[r2SCAN+rVV10] Ba2N5W2 (C2/m): DOS at the Fermi level = 0.122 per eV per atom